First-principles data

According to BEEF-vdW, platinum replacing rhodium in HfRh2Ga (space group I4/mmm) (substitution level 1/16) has a density of states within about 0.4 eV of the Fermi level of 0.322 states/eV per atom.
At the r²SCAN+SOC level, La3AgAl3Ge2 (space group P-62m) (remark: doubtful: it includes the strain energy of another functional's geometry) shows a formation energy of -0.64 eV per atom.
According to PET-OMAD-S (machine-learned potential), SnGe4SSe4 (space group R3m) (remark: without LO-TO splitting) has a highest zone-center phonon frequency of 240 cm⁻¹.
At the DFT (PBEsol) level, MgLi2SiSe3S (space group Cm) shows a volume of 22.2 Å³ per atom.
At the r2SCAN meta-GGA level, vanadium replacing ruthenium in Ba2LaRuO6 (space group R-3) (substitution level 1/4) (remark: not the ground state) shows a net spin moment of the cell of 9 μB and a largest spin moment on one atom of 1.811 μB.
At the AM05 level, ScNiAl4 (space group P21/m) shows a density of states within about 0.4 eV of the Fermi level of 0.330 states/eV per atom.
According to HSE06 hybrid DFT, TaIrAl (space group P-62m) has a density of states within about 0.4 eV of the Fermi level of 0.302 states/eV per atom.
At the r2SCAN meta-GGA level, ZnCdSe2 (space group Pmn21) shows an onset of strong absorption (10 per μm) of 2.927 eV, a refractive index at 193 nm of 2.239 and an extinction coefficient at 193 nm of 1.681.
According to HSE06 hybrid DFT, a (1 0 0)-oriented surface of La2Al2Ge (space group Cmcm) (4.1-Å-thick slab) (remark: doubtful: the cells may differ in a second way, such as a distortion that only some of them made, so their differences needn't come from the stated change) has a density of states within about 0.2 eV of the Fermi level of 0.606 states/eV per atom.
According to MACE-MPA-0 (machine-learned potential), a (1 0 0)-oriented surface of Ir2CoNi (space group I-4m2) (3.6-Å-thick slab) has a surface energy of 2.37 J/m².
According to WC, a neutral missing palladium atom (site 2 of 4) in Pd9AuSn2 (space group P4/mmm) (cell size N_atoms = 24) has a density of states within about 0.4 eV of the Fermi level of 0.783 states/eV per atom.
According to r2SCAN meta-GGA, a (1 0 0)-oriented surface of K2CdGeO4 (space group I-4) (8.8-Å-thick slab) has a surface energy of 0.60 J/m².
According to HSE06 hybrid DFT, a neutral antimony-on-palladium antisite defect (site 1 of 4) in Nb2Pd9Sb (space group P4/mmm) (cell size N_atoms = 24) has a density of states within about 0.4 eV of the Fermi level of 0.453 states/eV per atom.
According to r²SCAN+D3(BJ), In4Ga4Se7Te (space group P1) has a lattice constant a of 3.916 Å, a lattice constant b of 6.782 Å and a lattice constant c of 17.19 Å.
At the PET-OMat-S (machine-learned potential) level, TaNb7N8 (space group P-6m2) shows a transverse speed of sound in a polycrystal of 4.437 km/s and an elastic Debye temperature of 662.9 K.
According to WC, Y2Al (space group Pnma) (remark: doubtful: it includes the strain energy of another functional's geometry) has a formation energy of -0.33 eV per atom.
At the DFT (PBEsol) level, a neutral missing tellurium atom (site 3 of 5) in a sheet of Bi2Sb2STe5 (cell size N_atoms = 20) (remark: doubtful) shows an electron affinity of 4.41 eV.
At the DFT (PBEsol) level, MgZn3Ge2O8 (space group R-3m) shows a longitudinal speed of sound in a polycrystal of 7.068 km/s, a transverse speed of sound in a polycrystal of 3.657 km/s and an elastic Debye temperature of 560.2 K.
According to r2SCAN meta-GGA, a neutral lithium interstitial defect in In2GaN3 (space group Cc) (36-atom cell, μi = μi(pure element)) has a formation energy of 0.82 eV.
According to HSE06 hybrid DFT, a (1 1 0)-oriented surface of Ta4WMo5 (space group P4/mmm) (9.0-Å-thick slab) has a work function of 4.63 eV.
According to WC, Sr2Pd3ZnSi4 (space group P-4m2) has a density of states within about 0.4 eV of the Fermi level of 0.410 states/eV per atom.
According to DFT (PBEsol), MnCo2Ge (space group Fm-3m) has a density of states within about 0.4 eV of the Fermi level of 0.402 states/eV per atom, a spin polarisation near the Fermi level of 64.71 % and a largest spin moment on one atom of 2.982 μB. Measurements on MnCo2Ge (Fm-3m) find an ordered moment of 3.6 μB (L21, for Mn).
At the PET-OMat-S (machine-learned potential) level, AgCdAlTe3 (space group Cm) shows a bulk modulus of 39 GPa.
At the HSE06 hybrid DFT level, a (0 0 1)-oriented surface of Ca3CrN3 (space group Cmcm) (5.0-Å-thick slab) shows a net magnetic moment of 0.14 μB per atom.
According to DFT (PBEsol), a (1 0 0)-oriented surface of CoPdSi (space group P4/nmm) (3.5-Å-thick slab) has a net magnetic moment of 0.34 μB per atom.
According to DFT-LDA, a neutral molybdenum-on-niobium antisite defect (next to 6 Se) in NbMoSSe3 (space group Pmm2) (24-atom cell, μi = μi(pure element)) (remark: doubtful: it includes the strain energy of another functional's geometry) has a formation energy of 0.53 eV.
At the HSE06 hybrid DFT level, a (101) thin film of CaY4Pt5 (~10 Å thick ({510} of the parent cubic lattice), outermost Pt replaced by Ni) shows a work function of 3.49 eV.
According to DFT (PBEsol), Ba7Sb4O (space group C2/m) has a lowest optical phonon at the zone centre (negative if imaginary) of -114.5 cm⁻¹.
According to PET-OMat-S (machine-learned potential), the (101) surface of Y5PtZn4 (space group P4/mmm) (13.8 Å film) has a surface energy of 1.05 J/m².
At the r2SCAN meta-GGA level, the (111) surface of Hf2Co6B (space group Fm-3m) (17.2 Å film) shows a net magnetic moment of 0.43 μB per atom.
At the DFT (PBEsol) level, SrPd2In (space group R-3m) shows a lowest optical phonon at the zone centre (negative if imaginary) of 79.62 cm⁻¹.
At the OFR2 level, a (11-20)-oriented surface of SrIrZn2 (space group R-3m) (10.7-Å-thick slab) shows a density of states within about 0.2 eV of the Fermi level of 0.554 states/eV per atom.